NiZr (P-6m2), pressure: 7.5 GPa; PBE (remark: doubtful: it includes the strain energy of another functional's geometry); enthalpy relative to the P4/nmm structure 176.5 meV/atom
ordered HgS0.5Te0.5 (R-3m), pressure: 3 GPa; PW91 (remark: doubtful: it includes the strain energy of another functional's geometry); enthalpy relative to the P4/nmm structure 6.57 meV/atom